Computed values

Compound & System & Method & Remark & Result \\
\hline
Si(111) covered by 1 ML H (one per top Si atom) & etch step (*Si)GeCl3 + H(g) → *Si• + GeHCl3(g) (H• breaking the last Ge-Si back bond, from the Ge side), cell area 1.15 nm² & HSE06-D3(BJ)//r2SCAN+rVV10 with a CCSD(T) cluster correction & this method missed its lab check on barriers; its electronic state is in doubt; semilocal DFT tends to lower or remove radicals' barriers; the saddle covers only a later part of the step; the saddle covers only part of the step & transition-state energy relative to the adsorbed products 0.94 eV \\
clean Mo(110) surface & Si atom (bonded to 4 Cl) of intact adsorbed SiCl4, adsorbed at a surface density of 0.89 × 10¹⁴ per cm² & PBEsol ΔSCF on r2SCAN+rVV10 geometries & not checked against measurements; at best metastable, as a reacted form is lower & Si 2p3/2 binding energy shift relative to Si bonded to 4 Cl in gas-phase SiCl$_{4}$, with the work function of the adsorbate-free surface added -2.26 eV \\
monoclinic (P21/c) Hf$_{0.5}$Zr$_{0.5}$O$_{2}$ with La on 6.25% and Ga on 6.25% of cation sites and compensating vacancies on 3.12% of O sites & fully relaxed, single Hf$_{14}$Zr$_{14}$La$_{2}$Ga$_{2}$O$_{62}$ SQS & r2SCAN+rVV10 & - & average clamped static dielectric constant 21.6; minimum principal static dielectric constant (clamped, constant strain) 17.6; intermediate principal static dielectric constant at constant strain 22.7; largest principal static relative permittivity ε^S 24.6 \\
CH$_{2}$NH adsorbate on γ-phase TiAl(110) with Al termination & - & RPBE//rev-vdW-DF2 & the same calculation in rev-vdW-DF2 missed its lab check on binding energies & harmonic-oscillator adsorption free energy at 10 Pa, 200 °C 0.62 eV; harmonic-oscillator adsorption free energy at 10 Pa, 300 °C 0.89 eV; harmonic-oscillator adsorption free energy at 10 Pa, 400 °C 1.17 eV \\
clean (110) surface of RuAl & F atom (bonded to Al and Ru of the surface) of reacted HF (split into F (on Al and Ru) and H (on Ru)), adsorbed at a surface density of 1.00 × 10¹⁴ per cm² & PBEsol ΔSCF on r2SCAN+rVV10 geometries & not checked against measurements; other products may be lower & chemical shift of the fluorine 1s binding energy relative to fluorine bonded to hydrogen in HF vapour, corrected by adding the work function of the adsorbate-free surface -5.22 eV \\
amorphous InGaZnO4 of low density (5.24 g/cm³) & In atom (bonded to 4 O; 3.96 Å from the defect) at an O vacancy holding one H (charge -1; as H on metal; the missing O was bonded to 2 Ga and 1 Zn; nearest metals Zn at 1.5 Å, Ga at 1.7 Å, Ga at 2.1 Å, In at 3.3 Å and In at 3.8 Å) & LAK on r2SCAN geometries & such values missed their lab check, which had only other elements; a learned potential made the glass; metals trap two of the electrons, and in HSE06 such forms are almost never as stable as charge +1 & indium-115 quadrupolar coupling C_Q 347 MHz \\
dissociative ionization of gas-phase SnH$_{3}$(OH) by electron impact to give SnH$_{2}$(OH)⁺ + H + 2e⁻ & - & CCSD(T)//ωB97X-D3(BJ) & not checked against measurements & thermochemical threshold at 0 K 10.64 eV \\
wurtzite AlN co-doped with Zn (8.33% of cation sites) and Ti (8.33% of cation sites) & zero stress, one Al$_{40}$Zn$_{4}$Ti$_{4}$N$_{48}$ SQS supercell, coherent switching path through the planar layered-hexagonal structure & DFT-r2SCAN & the same calculation in r2SCAN+rVV10 missed its lab check; real films switch at far lower fields & theoretical intrinsic coercivity from the steepest slope of the polarization-reversal path, forward 25.3 MV/cm; backward-switching intrinsic E$_{c}$, from the steepest gradient of the energy–polarization path 24.4 MV/cm \\
loss of one I atom from adsorbed SiBrI$_{3}$ to the surface, forming SiBrI$_{2}$* and I*, on Si-terminated WSi$_{2}$(112) in the tetragonal phase & - & harmonic transition-state theory on optB88-vdW//rev-vdW-DF2 & the same calculation in rev-vdW-DF2 missed its lab check on barriers & log10 of the reverse rate constant in s⁻¹ at 300 °C, per site at unit coverages 9.6; log10 of the reactive uptake coefficient per gas-surface collision at T = 300 °C 0.0 \\
a single Mo adatom on two layers of pseudomorphic Pt on Ru(0001) & - & transition-state theory on RPBE with r2SCAN+rVV10's prefactor & not checked against measurements; the adatom is metastable, as it's lower once it enters or rearranges the surface; functionals disagree on its spin; the added element's arrangement is assumed; only a scale, as the barrier is under 3 kT & hopping rate per path in the easiest direction at 250 °C 1.2e+11 s⁻¹; hopping rate per path in the easiest direction at 400 °C 2.4e+11 s⁻¹ \\
non-crystalline In–Ga–Zn oxide with [In]:[Ga]:[Zn] = 1:2:1 & Ga atom (bonded to 4 O; to 5 O without the defect; 2.17 Å from the defect) at an O vacancy holding one H (charge +1; as H on metal; the missing O was bonded to 1 In and 2 Ga; nearest metals Ga at 1.8 Å, In at 1.9 Å, Ga at 2.2 Å, Ga at 3.6 Å and Ga at 3.7 Å) & LAK on r2SCAN geometries & such values missed their lab check; a learned potential made the glass; includes a lasting rearrangement of the glass & C_Q (e²qQ/h) of ⁷¹Ga -14.7 MHz \\
substitutional O atom in the top layer of Cu(100) & O displaced from the lattice site after relaxation & BEEF-vdW on rescaled rev-vdW-DF2 geometries & the same calculation in rev-vdW-DF2 missed its lab check on pure metals & E$_{f}$(O_Cu) referenced to H$_{2}$O(g) − H$_{2}$(g) and solid Cu 0.94 eV; segregation energy E$_{seg}$ with respect to the same type of site at a depth of 5.4 Å (negative if this site is favoured) -1.63 eV \\